{"formula": "α-Al2O3", "sg": "R-3c", "case": "N on O's site next to Zn on Al's site, charge -1, spin 1/2, about C1 symmetry", "xc": "PBEsol on HSE06 geometries", "total net spin on aluminum atoms [electrons]": 0.01, "total net spin on nitrogen atoms [electrons]": 0.70, "total net spin on oxygen atoms [electrons]": 0.22, "total net spin on zinc atoms [electrons]": 0.07}